Simulation summary

RPBE predicts that Br-doped Σ5 (310)[001] symmetric tilt grain boundary of bcc Mo (one solute atom per 0.78 nm²) (remark: only its sign in r2SCAN was checked against measurements) has a Rice-Wang change in the work of separation per solute atom (negative if embrittling) (solute at its most stable site on either fracture surface) of -4.94 eV.